compound; space group; case; theory; remark; result
Zr11N12; P-3m1; -; DFT (r2SCAN); -; V/N 12 Å3/atom
intermetallic Ca2AuBi; No. 225; -; DFT (r2SCAN); -; formation energy -0.9 eV per atom
KNaNi2Rh2AlSi3; No. 99; (001) surface, spin-unpolarized; r²SCAN+rVV10; -; γ_surf 0.2 J/m2
FeV3N4 (iron vanadium nitride); No. 194; -; DFT (r2SCAN); the magnetic order is undecided; magnetic moment 0.3 μB per atom
ZnVO3 (zinc vanadium oxide); No. 2; (110) surface; DFT (r2SCAN); -; γ_surf 0.8 J/m2
Ag2UW2O10 (silver uranium tungsten oxide); No. 62; -; DFT (r2SCAN); -; "ρ 8.06 g/cm^3; energy relative to competing phases -18 meV/atom; E_coh 5.86 eV per atom"
Sr5Pt2Ag2Sb4Cl2; R-3m; -; DFT (r2SCAN); -; bulk modulus K 50 GPa
Ga15TiSn7IrO40; P1; -; r²SCANh; -; computed VBM–CBM gap 2.0 eV
Zn12AuHf11O36 (zinc gold hafnium oxide); No. 1; (010) surface; DFT (r2SCAN); may be polar; γ_surf 1.5 J/m2
Zn2P2S6; C2/m; (011) surface; DFT (r2SCAN); -; γ_surf 0.1 J/m2
KTi4AsO2Te2; No. 123; -; DFT (r2SCAN); -; V/N 20 Å3/atom
ZrSb (zirconium antimonide); No. 63; (111) surface; DFT (r2SCAN); -; workfunction 4.1 eV
Ga2Ta3W3N9 (gallium tantalum tungsten nitride); No. 157; -; DFT (r2SCAN); -; "ρ 10.00 g/cm^3; energy relative to competing phases 223 meV/atom; E_coh 6.32 eV per atom; DOS at E_F 0.17 per eV per atom"
La5Ta2O12 (lanthanum tantalum oxide); No. 12; -; DFT (r2SCAN); -; "G 56 GPa; elastic modulus (E) 148 GPa"
intermetallic Ti5TaW3; No. 157; -; DFT (r2SCAN); -; bulk modulus K 174 GPa
HfCoAs (hafnium cobalt arsenide); No. 62; -; DFT (r2SCAN); -; computed VBM–CBM gap 0.0 eV